Calculated properties

Q: What does RPA@PBEsol give for CoPtNi2 (P4/mmm) (remark: doubtful: it includes the strain energy of another functional's geometry)?
A: The formation energy is -0.09 eV per atom.

Q: What does DFT (LDA) give for V2SiMoC4 (P3m1) (remark: doubtful: it includes the strain energy of another functional's geometry)?
A: The formation energy is 0.24 eV per atom.

Task: estimate the DFT-r2SCAN result for Cs2AlH5 (P4/mmm).
Answer: formation energy -0.32 eV per atom

Q: What does DFT-r2SCAN give for Hf3MoN (Pm-3m)?
A: The formation energy is -0.72 eV per atom.

Task: estimate the DFT-HSE06 result for AgYGaSn (Pmmm) (remark: doubtful: it includes the strain energy of another functional's geometry).
Answer: formation energy -0.48 eV per atom

Task: estimate the DFT-r2SCAN result for In4AlAs5 (I-4).
Answer: formation energy -0.44 eV per atom

Q: What does DFT-PBEsol give for BeCu2SnTe4 (I-4)?
A: The formation energy is -0.16 eV per atom.

Task: estimate the DFT-HSE06 result for ScZrN (P3m1).
Answer: formation energy -1.31 eV per atom